First-principles data

otherwise H-passivated Si(001)-(2 × 1) surface, reaction SnCl2(g) → SnCl2* (addition to dangling bonds; the Sn atom bridges the two sites) at the two atoms of one dimer (bare Si and bare Si), 2.36 nm² cell
functional: r2SCAN+rVV10
remark: not checked against measurements
reaction energy (from the separated reactants to the product): -1.57 eV

methyl-terminated amorphous SiO2 with residual OH (2.8 Si-CH3 and 1.4 OH per nm²), a model of SiOCH, reaction O-H* + AsH3 → O-AsH2* + H2, 1.45 nm² cell
functional: HSE06-D3(BJ)//r2SCAN+rVV10
remark: not checked against measurements; one patch of a glass that a learned potential made; the slab may have a lower form
reaction energy (from the separated reactants to the adsorbed products): 0.25 eV
reaction energy (from the separated reactants to the separated products): 0.32 eV
desorption energy of the gaseous product: 0.07 eV

reaction Ta((CH3)3CN)(N(CH3)2)2* → Ta((CH3)3CN)(N(CH3)2)* + N(CH3)2* on Al-terminated Al3Ta(110)
functional: r2SCAN+rVV10//rev-vdW-DF2
remark: this method puts whole depositions too far uphill
reaction energy (each species adsorbed separately): -0.29 eV

clean Mo(110), reaction [C5H7O2]* + Mo(cht)(CO)3 → [C5H7O2]Mo(cht)(CO)2* + CO (Mo(cht)(CO)3 = tricarbonyl(cycloheptatriene)molybdenum) at a full inhibitor layer of acetylacetone (enol) (bound by Hacac → C5H7O2* + ½ H2; 3.3 per nm²), 1.54 nm² cell
functional: optB88-vdW//r2SCAN+rVV10
remark: not checked against measurements
reaction energy (from the separated reactants to the adsorbed products): 1.28 eV
reaction energy (from the separated reactants to the separated products): 1.30 eV

the reaction cyclo[CH(SiH)CHCHCHCH]* → cyclo[CH(Si)CHCHCHCH]* + H* on Co/Si-terminated CoSi(100)
functional: optB88-vdW//rev-vdW-DF2
remark: not checked against measurements
reaction energy (each species adsorbed separately): 0.27 eV

the reaction Me-amd* → CH3CNCH3* + CH3N* on Al-terminated RuAl(100), Me-amd: N,N'-dimethylacetamidinate
functional: optB88-vdW//rev-vdW-DF2
remark: not checked against measurements
reaction energy (each species adsorbed separately): 0.70 eV

bare Cu(111), reaction [C2F3O2]* + HfCp(NMe2)3 → NMe2* + [C2F3O2]Hf(C5H5)(NMe2)2* (HfCp(NMe2)3 = (cyclopentadienyl)tris(dimethylamido)hafnium) at a full inhibitor layer of CF3COOH (bound by CF3COOH → C2O2F3* + ½ H2; 6.1 per nm²), less one molecule per cell,, 1.48 nm² cell
functional: optB88-vdW//r2SCAN+rVV10
remark: not checked against measurements
reaction energy (from the separated reactants to the adsorbed products): -1.59 eV

loss of one H atom from adsorbed CH3CCHC to the Rh(111) surface, leaving CH2CCHC* and H*
functional: optB88-vdW//rev-vdW-DF2
remark: not checked against measurements
reaction energy (each species adsorbed separately): -0.14 eV

a-InGaZnO4, reaction In-O + H2O → In-OH + H-O of one molecule with one In-O bond, lowest found in a search over such bonds
functional: r2SCAN on r2SCAN+rVV10 geometries
remark: the same calculation in r2SCAN+rVV10 missed its lab check on reaction energies; a learned potential made the glass; the search is unsure in glasses with a metal; the attacked bond doesn't fully break
reaction energy (from the free gas and the empty glass, negative if favourable): -0.51 eV

bare Ru(0001), reaction HfCl4 → HfCl3* + Cl* at a full inhibitor layer of N,N-dimethylaniline (bound by PhNMe2 → C8H10N* + ½ H2; 1.9 per nm²), less one molecule per cell,, 1.57 nm² cell
functional: optB88-vdW//r2SCAN+rVV10
remark: not checked against measurements
reaction energy (from the separated reactants to the adsorbed products): -2.73 eV

a-HfO2 slab with 6.7 surface OH per nm², reaction O-[C6H11]* + Hf(NMe2)4 → O-Hf(NMe2)3* + [C6H11]NMe2 (Hf(NMe2)4 = tetrakis(dimethylamido)hafnium) at a full inhibitor layer of 3-hexyne (bound by hexyne + H* → C6H11*; 2.5 per nm²), 1.19 nm² cell
functional: HSE06-D3(BJ)//r2SCAN+rVV10
remark: not checked against measurements; one patch of a glass that a learned potential made; the separated products may be too high
reaction energy (from the separated reactants to the separated products): -0.50 eV

clean Ir(111), reaction SiH4 → SiH3* + H* (dissociative adsorption), 1.02 nm² cell
functional: RPBE//r2SCAN+rVV10
remark: not checked against measurements; other bonds change too
reaction energy (from the separated reactants to the product): -1.59 eV

the reaction COH* → OH* + C* on Si-terminated NbSi2(10-12)
functional: r2SCAN+rVV10//rev-vdW-DF2
remark: not checked against measurements
reaction energy (each species adsorbed separately): -1.38 eV

the reaction CHNH2* → NH2* + CH* on Ru/Si-terminated CsCl-type RuSi(110)
functional: r2SCAN+rVV10//rev-vdW-DF2
remark: not checked against measurements
reaction energy (each species adsorbed separately): 0.00 eV

amorphous Si40O40N18C10H14 cell representing SiOCN with 11 at.% H, reaction Si-O + NH3 → Si-NH2 + H-O of one molecule with one Si-O bond, mean over 3 typical bonds
functional: r2SCAN+rVV10
remark: this method missed its lab check on reaction energies; the glass is a bond-switching model; at some sites the attacked bond doesn't fully break
reaction energy (from the free gas and the empty glass, negative if favourable): 1.59 eV

TiN(111) covered by a complete O layer continuing the N sublattice, with H on one third of the O atoms, reaction pyridine → C5H4N* + H* (by C-H scission), 0.93 nm² cell
functional: optB88-vdW//r2SCAN+rVV10
remark: not checked against measurements
reaction energy (from the separated reactants to the adsorbed products): 0.93 eV

Cl transfer from ScCp2Cl* to AlCl2* to form ScCp2* and AlCl3* on Al/Sc-terminated Al3Sc(111)
functional: optB88-vdW//rev-vdW-DF2
remark: this method puts whole depositions too far uphill
reaction energy (each species adsorbed separately): 0.32 eV

Cl-terminated Ge(001)-(2×1) except at the reaction site, reaction Cl* + H* → HCl(g) (recombinative desorption) at the two atoms of one dimer (Ge-Cl and Ge-H), 2.56 nm² cell
functional: r2SCAN+rVV10
remark: not checked against measurements
reaction energy (to the separated products): 1.97 eV
reaction energy (to the adsorbed products, before desorption): 1.47 eV
desorption energy of the gaseous product: 0.50 eV

β-Si3N4(0001) with 6.0 OH and 6.0 NH per nm², reaction MoO2Br2 → MoO2Br2(HO)* (in which the surface's Si-O bond parts, with what it took from the surface in brackets), 1.50 nm² cell
functional: rev-vdW-DF2//r2SCAN+rVV10
remark: not checked against measurements; the slab has a lower form
reaction energy (from the separated reactants to the adsorbed products, with the surface annealed): -0.36 eV

clean C54-TiSi2(001) surface, reaction Ru(dmpd)2 → Ru(dmpd)* + dmpd* (with further changes of bonds; Ru(dmpd)2 = bis(2,4-dimethylpentadienyl)ruthenium), 1.57 nm² cell
functional: r2SCAN+rVV10
remark: not checked against measurements; other bonds change too; the slab has a lower form
reaction energy (from the separated reactants to the adsorbed products, with the surface annealed): -3.52 eV

clean W(110), reaction Ta(NMe2)5 → Ta(NMe2)4* + NMe2* (Ta(NMe2)5 = pentakis(dimethylamido)tantalum) at a full inhibitor layer of acetylacetone (enol) (bound by Hacac → C5H7O2* + ½ H2; 2.7 per nm²), less one molecule per cell,, 1.48 nm² cell
functional: r2SCAN+rVV10
remark: not checked against measurements; a product has no bond to the surface, and might desorb
reaction energy (from the separated reactants to the adsorbed products): -0.95 eV